First-principles data

clean β-Ga2O3(010) surface, Cl atom (bonded to Hf; Cl-Hf 2.31 Å) of intact adsorbed HfCl4, coverage 0.73 per nm²; r2SCAN on r2SCAN+rVV10 geometries (remark: the surface is metastable, as it has a lower form; at best metastable, as a reacted form is lower; a bond of the surface opens); Bader charge of Cl (ground state) -0.56 e; Bader charge of Cl (with the core hole, counting its charge) 0.10 e; adsorbate's gain of Bader electrons with the core hole (which overstates the charge transfer) 0.19